compound, symmetry, system, method, remark, result
"Gd_Hf point defect in Pca21-HfO2, located at the 90° domain wall (head-to-tail configuration, wall plane (011))", -, "twin domains related by (a,c,b), b and c interchanged, defect charge -1, site (0, 0, 0) of the nonpolar parent cell, 74 Å² of wall per defect", HSE06 on r2SCAN+rVV10 geometries, "not checked against measurements; the periodic cell distorts the wall's potential step; uncorrected for its images' field, which can attract the wall", absolute energy difference between the two domains 0.000 eV
clean Ru(0001), -, "surface Ru atom (bonded to H and 9 Ru; level with the adsorbate-free surface's top heavy atom; one of 2 alike) beside reacted SiHCl3 (split into Cl2Si (on Ru), H (on Ru) and Cl (on Ru)), surface coverage 0.99 nm⁻²", r2SCAN ΔSCF on r2SCAN+rVV10 geometries, "its lab check passed, but had no case like this; other products may be lower", "ruthenium 3d5/2 electron binding energy below the Fermi level after calibration against a single experimental peak 279.59 eV; ruthenium 3d5/2 core-electron binding energy shift (ΔCEBE) from the same level in the substrate -0.40 eV; initial-state Ru 3d5/2 chemical shift referenced to the substrate signal -0.31 eV; Ru 3d5/2 XPS shift due to final-state effects, measured from the substrate's own peak -0.09 eV"
NaZn4Sb3, P63/mmc, after r2SCAN structural relaxation, LAK, "its Fermi surface is small, so slight doping could change this greatly; it has a gap, or nearly one, in some functional, so may be no metal", "ρ₀λ product along a (constant mean free path approximation) 363 ×10⁻¹⁶ Ω m²; resistivity–mean free path product for transport along c, constant-λ approximation 1660 ×10⁻¹⁶ Ω m²; constant-mean-free-path ρλ (harmonic mean over the three principal axes) 491 ×10⁻¹⁶ Ω m²"
3-atom Al cluster on α-cristobalite SiO2(101) with 4.9 F per 100 Å², -, "lowest-lying isomer found, unreacted with the support", rev-vdW-DF2, the same calculation in r2SCAN+rVV10 missed its lab check; rests on an intact structure that is metastable against reacting with the surface, cluster binding energy per atom vs. separated adatoms on the surface (positive = bound) 1.14 eV; detachment energy of one atom to an isolated adatom 2.08 eV; excess energy per atom relative to the bulk metal 1.96 eV; E_b/n relative to isolated gas-phase atoms (positive = bound) 1.38 eV